free-standing Hf₀.₅Zr₀.₅O₂ slab (parent phase: antipolar orthorhombic Pbca, orientation: (011), cation layers: 12), indexed with a = 10.0 Å, b = 5.2 Å, c = 5.1 Å, alternating Hf/Zr layers, no adsorbates / one-shot HSE06 on r2SCAN+rVV10 orbitals and geometries (remark: not checked against measurements; the k-mesh can miss a band edge) / ionisation energy on the higher-vacuum-level side 7.39 eV / lower of the two faces' vacuum levels minus the valence band edge energy 7.26 eV / EA (higher-vacuum-level surface) 1.99 eV / lower-vacuum-level-side electron affinity 1.86 eV / theoretical bandgap (counting any surface states) 5.40 eV